{"formula": "ZrGeTe₄", "sg": "Cmc2₁", "case": "temperature: 300", "xc": "r2SCAN+rVV10", "lattice contribution to the thermal conductivity at 300 K, maximized over direction (Boltzmann equation, r2SCAN functional) [W/m-K]": 7.44, "directionally averaged lattice thermal conductivity κl at 300 K for a monoisotopic composition (Peierls–Boltzmann equation, r2SCAN) [W/m-K]": 3.80, "fractional four-phonon contribution to the inverse lifetime of heat-carrying phonons at 300 K from Boltzmann transport theory at the r2SCAN level [%]": 5.0, "r2SCAN BTE mean free path Λ50 at 50% thermal conductivity accumulation at 300 K [nm]": 51.1, "lattice thermal conductivity along the a axis at 300 K from the Boltzmann transport equation with r2SCAN [W/m-K]": 7.44, "b-axis κl at T = 300 K obtained by solving the BTE with the r²SCAN functional [W/m-K]": 1.03}
{"formula": "orthorhombic Sr₂Si", "case": "temperature: 300", "xc": "r2SCAN meta-GGA", "lattice contribution to the thermal conductivity at 300 K, maximized over direction (Boltzmann equation, r2SCAN functional) [W/m-K]": 1.65, "directionally averaged lattice thermal conductivity κl at 300 K for a monoisotopic composition (Peierls–Boltzmann equation, r2SCAN) [W/m-K]": 1.53, "fractional four-phonon contribution to the inverse lifetime of heat-carrying phonons at 300 K from Boltzmann transport theory at the r2SCAN level [%]": 9.4, "r2SCAN BTE mean free path Λ50 at 50% thermal conductivity accumulation at 300 K [nm]": 15.8, "lattice thermal conductivity along the a axis at 300 K from the Boltzmann transport equation with r2SCAN [W/m-K]": 1.39, "b-axis κl at T = 300 K obtained by solving the BTE with the r²SCAN functional [W/m-K]": 1.65}